HSE06 run on triclinic Fe5Mn2 [#2] finished: net spin moment = 3.16 μB/atom
MACE-MPA-0 (machine-learned potential) run on Ti2PdNi2 [P4/mbm] finished: c44 = 51.03 GPa, ν (Hill average) = 0.348, polycrystalline P-wave velocity = 5.236 km s⁻¹, polycrystalline transverse sound velocity = 2.526 km s⁻¹, Debye characteristic temperature from elastic data = 352.3 K
PBEsol run on monoclinic GeLi2PbS2Se2 [#3] finished: enthalpy of formation = -0.78 eV atom⁻¹
OFR2 run on cotunnite HfO2 [Pnma], Sn substituting for Hf, 1 in 8 (remark: doubtful: it includes the strain energy of another functional's geometry) finished: ΔE_sub = 6.46 eV
HSE06 run on monoclinic Se3Ta2 [#11], (010) face, 6.7 Å film (remark: doubtful: it includes the strain energy of another functional's geometry) finished: specific surface energy = 0.80 J m⁻²
r2SCAN run on tetragonal Co12NbTaTi2 [#123], substitutional silver on the titanium site (Ag_Ti), 1 in 4 (remark: doubtful: the cells may be in different spin or electronic states, so their differences needn't come from the stated change) finished: ΔE_sub = 1.51 eV
SG4 run on tetragonal Cu2S4SiSr [#121], (100) face, 6.1 Å film finished: electron affinity χ = 3.24 eV
r2SCAN+rVV10+SOC run on tetragonal InSn3 [#139], substitutional lead on the indium site (Pb_In), 1 in 8 (remark: doubtful) finished: ΔE_sub = 0.02 eV
PET-OMAD-S (machine-learned potential) run on tetragonal Ga4PdSc5 [#123], neutral antisite scandium on the palladium sublattice (Sc_Pd), 40-atom cell, from the pure elements finished: defect formation energy = 2.26 eV
PBEsol run on NbRu5Si4 [P4/mmm], (110) surface, 8.2 Å film finished: work function Φ = 4.87 eV
PBEsol run on TiCo3Al2 [Cmmm], (010) surface, 6.1 Å film finished: net spin moment = 0.00 μB/atom
PBEsol+DMFT run on MnSn2 [I4/mcm], Nb substituting for Mn, 1 in 8 finished: maximum long-time d-shell magnetic moment in the paramagnetic phase = 3.087 Bohr magnetons, maximum short-time (τ = 0) d-shell moment = 3.339 Bohr magnetons
LDA run on triclinic Bi2F12Zn [#2], isolated sheet, 2 layers finished: ionization energy = 10.88 eV
r2SCAN run on trigonal S3Ti2 [#163], neutral sulfur vacancy (V_S), 40-atom cell, Ti-rich (remark: doubtful: it includes the strain energy of another functional's geometry) finished: defect formation energy = 1.02 eV
PET-OMat-S+D3(BJ) (machine-learned potential) run on tetragonal AlAu2Ti2Tl [#115] finished: mean atomic volume = 19.6 Å³/atom
r2SCAN run on orthorhombic V13W3 [#38] finished: electronic DOS in a window of about ±0.4 eV centered on the Fermi energy = 1.373 states/eV per atom
PBEsol run on trigonal CuLi14MnO9 [#143], neutral lithium vacancy (V_Li) (site 4 of 6), 25-atom cell (remark: doubtful) finished: spin polarization around the Fermi energy = 33.14 %, total spin moment ms of the cell = 3.023 Bohr magnetons
PBEsol run on CoOsF6 [R-3], (11-20) surface, 13.0 Å film finished: net spin moment = 0.72 μB/atom
MS1 run on triclinic Mg2Pb2Se3Te [#1], (010) face, 10.4 Å film (remark: doubtful: the cell's symmetry or starting geometry may have kept it from a lower structure) finished: ionization energy = 4.84 eV
PBEsol run on orthorhombic MoPt2Si3 [#26], neutral interstitial molybdenum (Mo_i), 24-atom cell finished: electronic DOS in a window of about ±0.4 eV centered on the Fermi energy = 0.306 states/eV per atom
rVV10 run on SbSeCl [C2/m], sheet, 2 layers finished: cleavage energy = 0.35 J m⁻²
r2SCAN run on orthorhombic OTeY [#64] finished: enthalpy of formation = -2.50 eV atom⁻¹
rMGGAC run on tolovkite (IrSSb), substitutional bromine on the sulfur site (Br_S), 1 in 8 (remark: doubtful: the moment doesn't fit the electron count, so bands are partly filled on this k-mesh) finished: calculated largest Eg near the Fermi energy = 1.529 eV, calculated energy gap between occupied and unoccupied states = 0.000 eV
r2SCAN run on HfMn2P2 [I4/mmm], (100) surface, 7.6 Å film (remark: doubtful) finished: nearest-neighbor distance averaged over all atoms = 2.327 Å, slab thickness d between the centres of the outermost atoms = 6.162 Å, smallest interatomic separation = 2.173 Å